Relaxed structures from a DFT study of chd adsorbed on Ru(0001) precovered with 2.9 tmm per nm²

They can include metastable forms and reference structures, such as a clean host or a free molecule. Learned potentials proposed many of the starting structures, and made any amorphous part.

A slab (C18H26Ru64), relaxed in rev-vdW-DF2 with the first 32 atoms held:
108
Lattice="10.8425 0 0 -5.4212 9.3898 0 0 0 27.5" pbc="T T F"
Ru 0 1.565 6
Ru 2.711 1.565 6
Ru 5.421 1.565 6
Ru 8.132 1.565 6
Ru -1.355 3.912 6
Ru 1.355 3.912 6
Ru 4.066 3.912 6
Ru 6.777 3.912 6
Ru -2.711 6.26 6
Ru 0 6.26 6
Ru 2.711 6.26 6
Ru 5.421 6.26 6
Ru -4.066 8.607 6
Ru -1.355 8.607 6
Ru 1.355 8.607 6
Ru 4.066 8.607 6
Ru 1.355 0.783 8.138
Ru 4.066 0.783 8.138
Ru 6.777 0.783 8.138
Ru 9.487 0.783 8.138
Ru 0 3.13 8.138
Ru 2.711 3.13 8.138
Ru 5.421 3.13 8.138
Ru 8.132 3.13 8.138
Ru -1.355 5.477 8.138
Ru 1.355 5.477 8.138
Ru 4.066 5.477 8.138
Ru 6.777 5.477 8.138
Ru -2.711 7.825 8.138
Ru 0 7.825 8.138
Ru 2.711 7.825 8.138
Ru 5.421 7.825 8.138
Ru 4.086 3.905 10.25
Ru 0.006 6.247 10.229
Ru 0.013 1.559 10.285
Ru 2.723 1.551 10.261
Ru 5.428 1.57 10.277
Ru 8.151 1.554 10.251
Ru -1.337 3.904 10.269
Ru 1.359 3.914 10.277
Ru 6.775 3.915 10.271
Ru -2.722 6.261 10.287
Ru 2.705 6.254 10.273
Ru 5.428 6.255 10.264
Ru -4.058 8.597 10.263
Ru -1.361 8.603 10.259
Ru 1.37 8.594 10.258
Ru 4.085 8.6 10.255
Ru 4.133 0.736 12.345
Ru 6.782 0.785 12.269
Ru 9.478 0.793 12.34
Ru 2.73 3.107 12.284
Ru 8.148 3.134 12.291
Ru -1.342 5.484 12.299
Ru 4.074 5.474 12.284
Ru 0.012 7.79 12.274
Ru 2.667 7.844 12.344
Ru 1.406 0.797 12.361
Ru 0.01 3.117 12.375
Ru 6.782 5.483 12.38
Ru -2.714 7.799 12.38
Ru 5.377 7.828 12.384
Ru 5.463 3.078 12.453
Ru 1.381 5.429 12.467
H 8.447 3.317 14.226
C -0.079 5.913 14.202
C 5.284 4.763 14.277
H -1.176 5.717 14.335
H 4.365 5.369 14.366
C 4.363 0.381 14.456
C 9.267 0.786 14.464
C 1.93 0.902 14.46
C 6.366 2.612 14.52
C 0.058 3.439 14.526
C 5.151 3.361 14.535
C 0.708 4.73 14.474
C 2.133 4.821 14.476
C 6.529 5.425 14.528
C -2.66 7.918 14.535
C 4.859 7.915 14.512
C 2.367 8.197 14.459
C 3.691 8.756 14.452
C -2.417 9.321 14.454
H 2.636 3.874 14.703
H 0.197 6.866 14.669
H 1.587 8.917 14.729
H -0.342 8.988 14.733
H 8.362 1.276 14.788
H 6.303 1.562 14.807
H 2.293 1.894 14.752
H 6.392 6.461 14.77
H 10.163 1.175 14.941
H 4.207 2.963 14.899
H 1.05 0.621 15.047
H 4.515 1.282 15.04
H 0.66 2.682 15.024
C 7.629 3.286 15.002
H -0.924 3.492 14.985
H 2.609 5.667 14.967
H 4.629 6.953 14.974
H 2.246 7.264 15.009
H -1.837 7.355 14.978
H -3.598 7.683 15.017
H 5.684 8.405 15.032
C 7.419 4.696 15.483
H -2.464 5.208 15.646
H 8.079 2.68 15.805
H 6.916 4.659 16.473
